DFT results

- Sr3SnS4 (space group #139), (001) surface, top layer Sr2S2, then SrSnS2, from the bulk band edges: HSE06 EA 1.75 eV
- Ba3SrNb2O9 (space group #164), (01-11) surface, top layer Ba, then O, from the bulk band edges: HSE06 ionization potential (IP) 4.74 eV
- NiGe (nickel germanide) (space group #12), (100) surface, top layer Ge, then Ni: r2SCAN work function 4.70 eV
- BaTe4O9 (space group #15), Te_{i}, growth conditions most conducive to defect formation: r²SCAN with HSE06 band edges (remark: further charges may be stable) formation energy with the Fermi level at midgap 2.60 eV
- MgMoTeO6 (space group P21212), Te on Mg's site, in the growth that favours it most: r²SCAN+rVV10 with HSE06 band edges (remark: further charges may be stable) ΔE_f(q = +2) with the Fermi energy at the VBM -3.30 eV
- beta-gallium oxide (space group #12), Fe_{Ga}-S_{O} complex: HSE06 (remark: Fe_Ga–S_O(+4) may not be converged) total spin moment for q = +4 5 Bohr magnetons
- Ba2In2O5 (space group Ima2), K on Ba's site, in the growth that favours it most: r²SCAN with HSE06 band edges (remark: further charges may be stable) formation energy with the Fermi level at midgap 0.97 eV
- BiAl0.625Fe0.375O3 (space group #161), randomly substituted solid solution: r²SCAN+U ΔH_mix 13.6 meV atom⁻¹, regular solution parameter Ω 0.289 eV per shared site, calculated density 8.37 g/cc, unit-cell volume increase over the Vegard value 0.5 %
- NaCr3O8 (space group C2/m), (112) surface, ending in O over O, from the bulk band edges: r²SCAN+U EA 5.59 eV
- CaMgP2O7 (calcium magnesium pyrophosphate) (space group #2), H_{i}, growth conditions most conducive to defect formation: r²SCAN with HSE06 band edges ΔE_f(q = +1) with the Fermi energy at the VBM -2.11 eV, ΔE_f(q = -1) with the Fermi energy at the VBM 6.47 eV
- RbLaW2O8 (rubidium lanthanum tungstate) (space group #12), Mg_{La}: HSE06 (+2/+3) CTL above the VBM 0.01 eV, (+2/+3) CTL below the CBM 5.19 eV
- Bi12NiO20 (space group I23), (100) surface, ending in 2 O over 4 Bi and, on the other side, ending in 2 O over Bi2O2: r2SCAN average surface formation energy 0.58 J/m², mean direction-averaged surface stress (tensile positive) -0.2 N/m
- Mg6Pd (space group #63), (001) surface, top layer a half layer of Mg, then 2 Mg and, on the other side, top layer a half layer of Mg, then Mg2Pd: r2SCAN average surface formation energy 0.96 J/m², mean direction-averaged surface stress (tensile positive) 0.8 N/m
- 6H-zinc sulfide (space group #186), Zn_{S}, Wyckoff site 2b, x = 1/3, y = 2/3, z = 0.96: r²SCAN with HSE06 band edges (remark: further charges may be stable) emission FWHM at 300 K for hole capture in charge state +1 0.42 eV
- BaPdGe3 (space group I4mm), (001) surface, ending in half a plane of Ba over Ge and, on the other side, ending in half a plane of Ba over Pd: r2SCAN average surface formation energy 0.89 J/m², mean direction-averaged surface stress (tensile positive) 0.3 N/m
- ZrS2 (space group P63mc), V on Zr's site: r²SCAN+rVV10 with HSE06 band edges ZPL (e⁻ capture at q = 0) 0.96 eV, relaxation energy E_rel (electron capture, initial charge 0) 0.49 eV, mean phonon energy ħω for electron capture at q = 0 33 meV, lower bound on the HR factor for electron capture at charge 0 15.0, classical barrier for electron capture by multiphonon emission at a center of charge 0 0.11 eV, luminescence peak if a centre of charge 0 captures an electron radiatively 0.47 eV
- Sr2Zr3O8 (space group #12), V_{O}, Wyckoff 4i, x = 0.4, y = 0, z = 0.55, growth conditions giving the defect its lowest formation energy: r²SCAN with HSE06 band edges (remark: further charges may be stable) ΔE_f(q = +2) with the Fermi energy at the VBM -6.35 eV, ΔE_f(q = +1) with the Fermi energy at the VBM -2.92 eV, ΔE_f(q = 0) with the Fermi energy at the VBM 1.48 eV
- ordered Mg0.5Cd0.5SiP2 (space group #82), Co_{Mg}, growth conditions most conducive to defect formation: r²SCAN with HSE06 band edges formation energy with the Fermi level at midgap 1.27 eV
- delafossite CuRhO2, (01-12) surface, top layer O, then CuRh, from the bulk band edges: r2SCAN ionization potential (IP) 4.99 eV
- BiSiTe3 (space group R-3), interstitial H: r²SCAN+rVV10 with HSE06 band edges (-1/+1) CTL above the VBM 0.41 eV, (-1/+1) CTL below the CBM 0.82 eV
- CaIn2O4 (calcium indate) (space group #227), H_{i}: HSE06 (0/+1) CTL above the VBM 3.51 eV, (0/+1) CTL below the CBM 0.05 eV
- Ni20Ga3B6 (space group Fm-3m), dilute Te solute: r2SCAN (remark: it replaces Ga) solution energy E_sol at solute saturation 0.83 eV, solute misfit volume 6.2 Å³ per solute atom
- GdInI6 (space group #5): r²SCAN+rVV10 mean atomic volume 41.3 Å³/atom
- Cu2Zn0.875Mg0.125SiS4 (space group #31), randomly substituted solid solution: HSE06 calculated band-gap energy (incl. SOC) 2.69 eV, calculated bowing constant of the band gap 0.29 eV
- ordered Cd0.25Zn0.75Se (space group #115), V_{Cd}: r²SCAN+rVV10 with HSE06 band edges unpaired electron count at charge +2 0.00, unpaired electron count at charge -1 1, unpaired electron count at charge -2 0.00
- Cu2MgSnTe4 (space group #121), (001) surface, top layer a half layer of Cu, then 2 Te: r²SCAN+rVV10 calculated energy gap at the surface 0.40 eV
- CuAu-I ordered In0.5Ga0.5As, S_{As}-V_{Ga} complex, atomically ordered alloy: r2SCAN (-2/-1) CTL above the VBM 0.23 eV
- Na3Cd2AsO6 (space group #12), O_{i}: r²SCAN with HSE06 band edges (0/+1) CTL above the VBM 1.01 eV, (0/+1) CTL below the CBM 1.96 eV, (-1/0) CTL above the VBM 2.69 eV, (-1/0) CTL below the CBM 0.28 eV
- YFeRh4Ga2 (space group #123), (112) surface, top layer 2 Rh, then YFeGa2: r2SCAN work function 4.06 eV
- Sc3Fe2Si3 (space group #63), neutral V_{Sc}, Sc-rich growth conditions, 4c site at fractional coordinates (0, 0.13, 0.25): r2SCAN defect formation energy 3.36 eV
- La2IrPd3Ga4 (space group #115), (001) surface, top layer Ga, then IrPd and, on the other side, top layer La, then Pd: r2SCAN average surface formation energy 1.35 J/m², mean direction-averaged surface stress (tensile positive) 1.2 N/m
- Mg4Sb2O9 (space group #165), V_{O}, Wyckoff 6f, x = 0.29, y = 0, z = 0.25: r²SCAN with HSE06 band edges emission FWHM at 300 K for hole capture in charge state +1 0.73 eV